Computed values

Al4Ir3 [C2/m, #12] / PBEsol / atomic volume: 14.8 Å³/atom
In4Au4Ag5Ni3 [P-43m, #215] / MACE-MPA-0 (machine-learned potential) / atomic volume: 17.4 Å³/atom
KCO [I4/mmm, #139] / PBEsol / atomic volume: 15.9 Å³/atom
Lu2SrF8 [C2/m, #12] / PBEsol / atomic volume: 12.7 Å³/atom
RhKSeS [C2/m, #12] / SOGGA / atomic volume: 20.9 Å³/atom
Pt2MnZr [I4/mmm, #139] / r2SCAN / atomic volume: 16.5 Å³/atom
Mn3NiSn8 [P422] / r2SCAN (remark: not the ground state) / atomic volume: 20.8 Å³/atom
Co7Rh3 [Amm2, #38] / SevenNet-l3i5 (machine-learned potential) / atomic volume: 11.9 Å³/atom
Sb4SiS8 [F-43m, #216] / MACE-MPA-0 (machine-learned potential) / atomic volume: 26.6 Å³/atom
Ga2InBP4 [Pm, #6] / HSE06 / atomic volume: 19.0 Å³/atom
Ga2FeTa6 [P-62m, #189] / MS-B86bl / atomic volume: 16.3 Å³/atom
K2TeI4 [I4/mmm, #139] / PBEsol / atomic volume: 43.0 Å³/atom